Computed values

At the r2SCAN meta-GGA level, CsRbAuSb [P21/m] shows a mean atomic volume of 40.3 Å3/atom. At the r2SCAN meta-GGA level, PtZn2Si [P63/mmc] shows a mean atomic volume of 15.0 Å3/atom. At the MS-PBEl level, the calcium magnesium rhodium nitride CaMgRh<sub>2</sub>N<sub>2</sub> [#123] shows a mean atomic volume of 14.7 Å3/atom. At the r2SCAN meta-GGA level, TlFeB<sub>2</sub>O<sub>6</sub> [#148] (remark: not the ground state) shows a net magnetic moment μ of 0.50 Bohr magnetons per atom. According to MS-PBEl, Nb<sub>4</sub>Pt intermetallic [#69] has a density of states within about 0.2 eV of the Fermi energy of 1.024 states/eV per atom. According to MACE-MPA-0 (machine-learned potential), the lithium magnesium bismuth oxide Li<sub>3</sub>Mg<sub>2</sub>BiO<sub>6</sub> [#12] has a lowest zone-centre optic mode frequency (negative when imaginary) of 112.6 1/cm. At the AM05 level, the indium scandium oxide InScO<sub>2</sub> [#12] shows a density of states within about 0.4 eV of the Fermi energy of 0.321 states/eV per atom. According to r2SCAN meta-GGA, Mo<sub>2</sub>CuAl intermetallic [#139] has a mean atomic volume of 14.4 Å3/atom.